{"compound": "β-trisilicon tetranitride", "system": "(Ti_Si + Va_N) complex, charge -3, spin 1, on the N site with 3 Si at a mean 1.74 Å, about Cs symmetry, nucleus: Ti with 3 N at 2.02 to 2.11 Å and 2 Si at 2.48 Å, part of the defect and with the most spin", "method": "PBEsol on HSE06 geometries", "remark": "transition-metal guests' couplings missed their lab check; the ground state is unsure; the orbital term is left out, and may be large", "⁴⁷Ti anisotropic hyperfine coupling b (A∥ = a + 2b) [MHz]": -4.26}
{"compound": "monoclinic hafnium(IV) oxide", "space_group": "P21/c, No. 14", "system": "(Ti_Hf + Va_O) complex, charge +1, spin 1/2, on the O site with 3 Hf at a mean 2.08 Å, about C1 symmetry, nucleus: Ti with 6 O at 1.96 to 2.28 Å, part of the defect and with the most spin", "method": "r2SCAN on HSE06 geometries", "remark": "transition-metal guests' couplings missed their lab check; the orbital term is left out, and may be large; in a test radical the isotropic part was over 25% off the all-electron value", "⁴⁷Ti anisotropic hyperfine coupling b (A∥ = a + 2b) [MHz]": 13.8}
{"compound": "rutile titanium(IV) oxide", "system": "point defect Va_O, charge +1, spin 1/2, about Cs symmetry, nucleus: Ti with 6 O at 1.99 to 2.05 Å, with the most spin", "method": "DD-PBE0 on HSE06 geometries", "remark": "hardly checked against measurements for such a metal; the defect's images may have set the spin's place; its structure isn't quite that of the measured centre; the orbital term is left out, and may be large", "⁴⁷Ti anisotropic hyperfine coupling b (A∥ = a + 2b) [MHz]": 10.5}
{"compound": "4H-carborundum", "system": "(Ti_Si + Va_C) complex, 4H polytype, charge +1, spin 1/2, on the hexagonal site of C and the quasi-cubic site of Si, about Cs symmetry, nucleus: Ti with 3 C at 2.00 to 2.13 Å, part of the defect and with the most spin", "method": "r2SCAN on HSE06 geometries", "remark": "transition-metal guests' couplings missed their lab check; the orbital term is left out, and may be large; in a test radical the isotropic part was over 25% off the all-electron value", "⁴⁷Ti anisotropic hyperfine coupling b (A∥ = a + 2b) [MHz]": 6.03}
{"compound": "monoclinic zirconium(IV) oxide", "system": "point defect Ti_Zr, charge -2, spin 1, about C1 symmetry, nucleus: Ti with 7 O at 2.15 to 2.35 Å, part of the defect and with the most spin", "method": "PBEsol on HSE06 geometries", "remark": "transition-metal guests' couplings missed their lab check; the orbital term is left out, and may be large", "⁴⁷Ti anisotropic hyperfine coupling b (A∥ = a + 2b) [MHz]": -2.85}